First-principles data

Q: What does LDA give for the (100) face of calcium palladium germanide CaPd2Ge2 (space group I4/mmm, #139) (8.7 Å thick layer)?
A: The electronic density of states near the Fermi level (within about 0.2 eV) is 0.546 states/eV per atom.

Task: estimate the LDA result for a thin (100)-oriented layer of aluminum antimonide AlSb (thickness ~14 Å, Bi replacing the outermost Sb atoms).
Answer: electronic density of states near the Fermi level (within about 0.2 eV) 0.441 states/eV per atom

Task: estimate the r2SCAN result for the (001) surface of FeB-type TiSi (space group Pnma) (9.9 Å film).
Answer: electronic density of states near the Fermi level (within about 0.2 eV) 0.768 states/eV per atom

Q: What does revPBE give for the (10-10) surface of MoIr (space group R-3m) (3.9 Å film)?
A: The electronic density of states near the Fermi level (within about 0.2 eV) is 1.058 states/eV per atom.

Task: estimate the PBE result for intermetallic RhCo(11-20) (space group R-3m, #166) (6.6 Å thick layer).
Answer: electronic density of states near the Fermi level (within about 0.2 eV) 1.325 states/eV per atom, spin polarisation in the vicinity of the Fermi level -42.60 % and largest atomic spin magnetic moment 2.081 Bohr magnetons

Task: estimate the optB88-vdW result for Pd (space group Fm-3m).
Answer: electronic density of states near the Fermi level (within about 0.2 eV) 2.080 states/eV per atom and mean carrier speed at the Fermi energy 2.981 10⁵ m/s

Task: estimate the PBE result for RuIr (space group Pmmn).
Answer: electronic density of states near the Fermi level (within about 0.2 eV) 0.923 states/eV per atom and mean carrier speed at the Fermi energy 5.063 10⁵ m/s

Task: estimate the r2SCAN+D3(BJ) result for ZrHfSe2Te2 (space group P2/m, #10).
Answer: electronic density of states near the Fermi level (within about 0.2 eV) 0.082 states/eV per atom

Q: What does PBE+D3(BJ) give for a nanosheet of hafnium zirconium titanium selenide HfZrTi2Se8 (space group P2/m, #10) (1 layer thick) (remark: doubtful)?
A: The electronic density of states near the Fermi level (within about 0.2 eV) is 0.173 states/eV per atom.

Task: estimate the PBE result for intermetallic TiTaRuCo (space group P4mm, #99).
Answer: electronic density of states near the Fermi level (within about 0.2 eV) 0.689 states/eV per atom, mean carrier speed at the Fermi energy 3.000 10⁵ m/s, spin polarisation in the vicinity of the Fermi level 29.47 % and largest atomic spin magnetic moment 1.299 Bohr magnetons

Q: What does RPBE give for rock-salt ScN(110) (11.2 Å thick layer) (remark: doubtful)?
A: The electronic density of states near the Fermi level (within about 0.2 eV) is 0.048 states/eV per atom.

Task: estimate the r2SCAN result for intermetallic NbTi (space group Cmmm, #65).
Answer: electronic density of states near the Fermi level (within about 0.2 eV) 1.533 states/eV per atom and mean carrier speed at the Fermi energy 3.802 10⁵ m/s

Q: What does PBE give for FeCoNi (space group I4mm)?
A: The electronic density of states near the Fermi level (within about 0.2 eV) is 1.064 states/eV per atom, the mean carrier speed at the Fermi energy is 2.732 10⁵ m/s, the spin polarisation in the vicinity of the Fermi level is -69.04 % and the largest atomic spin magnetic moment is 2.623 Bohr magnetons.

Q: What does PBEsol give for ordered PtGe0.5Si0.5(010) (space group Pmc2_1, #26) (12.2 Å thick layer)?
A: The electronic density of states near the Fermi level (within about 0.2 eV) is 0.437 states/eV per atom.

Q: What does LDA give for the (110) surface of Ti2Nb5 (space group C2/m) (13.5 Å film)?
A: The electronic density of states near the Fermi level (within about 0.2 eV) is 1.560 states/eV per atom.

Q: What does LDA give for a thin (110)-oriented layer of intermetallic HfRu (thickness ~9 Å, Zr replacing the outermost Hf atoms)?
A: The electronic density of states near the Fermi level (within about 0.2 eV) is 0.708 states/eV per atom.